Simulation summary

## the reaction CCCHCHCCC* → CCHCHCC* + C2* on Mo(110)
rev-vdW-DF2 results
remark: this method missed its lab check; the saddle has no imaginary mode on a rigid slab
activation barrier from the adsorbed reactant: 1.05 eV

## the reaction Hhfac* → hfac* + H* on Ir(211), Hhfac: hexafluoroacetylacetone (enol), hfac: hexafluoroacetylacetonate
r2SCAN+rVV10//rev-vdW-DF2 results
remark: the same calculation in rev-vdW-DF2 missed its lab check
activation barrier from the adsorbed reactant: 0.86 eV
energy of the transition state relative to the gas-phase reactant: -2.19 eV

## Ru(C<sub>2</sub>H<sub>5</sub>)* dissociation to Ru(CH<sub>3</sub>CH)* + H* at the (10-15) surface of ruthenium
rev-vdW-DF2 results
remark: this method missed its lab check
activation barrier from the adsorbed reactant: 0.38 eV

## reaction Ti(CH3)2(Cp)* → Ti(CH3)2* + (Cp)* on Si-terminated C54-TiSi2(111)
rev-vdW-DF2 results
remark: this method missed its lab check; the path may rise further; only an estimate, as no saddle converged
activation barrier from the adsorbed reactant: 1.10 eV